K2NaCrH6 (potassium sodium chromium hydride) [Fm-3m, #225], (110) slab, 11.4 Å film by hybrid DFT (HSE06) -> largest on-site spin moment 3.026 Bohr magnetons
intermetallic MgNi3 (10-10) [P63/mmc, #194], 8.9 Å film by DFT (r2SCAN) -> average nearest-neighbour interatomic distance 2.421 Å, slab thickness d between the centres of the outermost atoms 7.862 Å, separation of the closest pair of atoms 2.294 Å
wakefieldite (VYO4) by MS-PBEl -> theoretical widest DOS gap near the Fermi level EF 3.312 eV, theoretical E_LUMO − E_HOMO 3.312 eV; vs measured: band gap = 3.8 eV
RbCuCl3 [I4/mmm], neutral O interstitial, 30-atom cell by LC-ωPBE (remark: doubtful) -> theoretical widest DOS gap near the Fermi level EF 6.217 eV, theoretical E_LUMO − E_HOMO 6.217 eV